Computed values

The (01-12) surface of Ta<sub>8</sub>Ir in R-3, #148 was studied in r2SCAN+rVV10, where its γ<sub>surf</sub> equals 3.31 J m-2.

Within r2SCAN, with HSE06's ε∞, lead nickel vanadate in I4<sub>1</sub>cd, #110 is found to have an ω<sub>max</sub>(Γ) with LO–TO splitting of 895 1/cm.

Nb<sub>3</sub>SiTe<sub>6</sub> in Pnma, #62 was studied in r2SCAN+rVV10, where its bulk elastic modulus equals 40 GPa.

Within r²SCAN, AuCrTe<sub>2</sub> in R3m, #160 (remark: the magnetic order is undecided) is found to have a largest site-resolved magnetic moment of 3.33 μ_B, a net magnetization of 0.00 T, an absolute DOS spin polarization at E<sub>F</sub> of 0.00 % and an energetic preference for ferromagnetism over the lowest-lying alternative ordering of -3 meV per magnetic atom.

Within r2SCAN's bands fitted to HSE06's (with spin-orbit coupling), ZrSnSe4 in Imm2 is found to have an input bandgap (HSE06+SOC) of 1.23 eV.

Within r²SCAN, Nd<sub>3</sub>GdAl<sub>4</sub>O<sub>12</sub> in Pm, #6 (remark: without scattering by spins) is found to have a BTE-calculated LTC along the a axis at 300 K using r2SCAN of 7.20 W/m·K, a lattice thermal conductivity along the b axis at 300 K (BTE, r2SCAN) of 5.69 W/m·K, a lattice thermal conductivity along the c axis at 300 K (BTE, r2SCAN) of 7.40 W/m·K, an average LTC at 300 K excluding isotope scattering, from r2SCAN Boltzmann transport calculations of 6.79 W/m·K and a LTC in the direction of easiest heat flow at 300 K from the phonon Boltzmann equation at the r2SCAN level of 7.40 W/m·K.

LiTaTeO<sub>6</sub> in P-31c, #163 (temperature: 300) was studied in r²SCAN, where its lattice thermal conductivity along the c axis at 300 K (BTE, r2SCAN) equals 17.64 W/m·K.

CuBS2 in I-42d was studied in r²SCAN, where its LTC in the direction of easiest heat flow at 300 K from the phonon Boltzmann equation at the r2SCAN level equals 12.80 W/m·K.